First-principles data

Tl₄ZrSe₄ (C2/m), freestanding sheet, 2 monolayers / HSE06 / ionization potential: 4.73 eV
MnRh₂TeO₈ (P2/m), neutral Rh vacancy defect (Vac_{Rh}), 24-site supercell / r²SCAN (remark: doubtful) / DOS within ~0.4 eV of EF: 0.273 states/eV per atom / spin polarization near the Fermi level: 69.23 % / total spin magnetic moment of the cell: 3.005 μB / largest on-site spin moment: 2.625 μB
NiAs-type cobalt monoantimonide (P6₃/mmc), Ga incorporated on the Sb sublattice (Ga_{Sb}), 1 out of 16 / r²SCAN / energy of substitution: 0.33 eV
Hf₃CoGa₃ (C2/m), (100) face, 9.3 Å thick film / HSE06 / computed band gap: 0.00 eV
ordered Cu₂Te₀.₅Se₂.₅ (Pmmn), Bi incorporated on the Se sublattice (Bi_{Se}) (next to 4 Cu), 1 out of 20 / PET-OMat-S (machine-learned potential) / energy of substitution: 1.07 eV
InSb₂O₄Br (P4/mmm) / PBEsol / V/N: 15.5 Å³/atom
TaNb₂Ge₂ (P4/mbm) / PBEsol / DOS within ~0.4 eV of EF: 0.553 states/eV per atom
Rb2NaInI4 (P2/m), Zn substituting for In, 1 in 4 / MACE-MPA-0 (machine-learned potential) / energy of substitution: 1.22 eV